Simulation summary

Calculations on $\mathrm{V_{Au}}^{×}$ (4-fold site) in La$_2$AgAu$_3$Sn$_4$ (space group No. 115) (30-atom supercell, referenced to the pure elements) with optPBE-vdW (remark: doubtful: it includes the strain energy of another functional's geometry) yield a defect formation energy of 0.74 eV.
With HSE06, we obtain for $\mathrm{P_{Sb}}^{×}$ (site 2 of 5) in In$_5$AlPSb$_5$ (space group No. 1) (36-atom supercell, referenced to the pure elements) (remark: doubtful: it includes the strain energy of another functional's geometry) a defect formation energy of 0.05 eV.
With BEEF-vdW, we obtain for $\mathrm{V_{In}}^{×}$ (site 2 of 4) in In$_2$GaP$_2$As (space group No. 6) (24-atom supercell, referenced to the pure elements) (remark: doubtful: it includes the strain energy of another functional's geometry) a defect formation energy of 3.41 eV.
With OFR2, we obtain for a neutral Ge vacancy (5-fold site) in SrMg4Ge3 (space group P4/mmm) (32-atom cell, from the pure elements) (remark: doubtful: it includes the strain energy of another functional's geometry) a defect formation energy of 1.81 eV.